{"compound": "SbSeBr", "space_group": "P3m1", "system": "P3m1 order with 12% unlike pairs", "method": "DFT (LDA)", "remark": "doubtful: it includes the strain energy of another functional's geometry", "energy relative to the P63mc order [meV/atom]": 146.3}